Simulation summary

NiIn3 (P42/mnm) by PET-OMat-S (machine-learned potential) -> B0 58 GPa
V4Cr2Mn3 (P-3m1, no. 164) by PET-OMat-S (machine-learned potential) -> B0 212 GPa
KRhSe2 (C2/m, no. 12) by HSE -> B0 60 GPa
Sn6SiGe7 (R3m) by GFN1-xTB (tight binding) -> B0 57 GPa
Pt2ZnAu (C2/c, no. 15) by HSE -> B0 188 GPa
Y8CoAgAu (Cm, no. 8) by PET-OMat-S (machine-learned potential) -> B0 51 GPa
ordered LaAl0.5Ga0.5 (Cmcm, no. 63) by HSE -> B0 57 GPa
ordered Al0.25In0.75O (Amm2, no. 38) by MACE-MPA-0+D3(BJ) (machine-learned potential) -> B0 89 GPa
Mo2W3Al (Cm) by SevenNet-0 (machine-learned potential) -> B0 249 GPa
K3InBr4 (I4/mmm, no. 139) by PET-OMAD-S (machine-learned potential) -> B0 16 GPa
Y3CBi (P63/mmc, no. 194) by GGA-PBEsol -> B0 55 GPa
Ca3HfZr2N6 (C2/m, no. 12) by PET-OMat-S (machine-learned potential) -> B0 159 GPa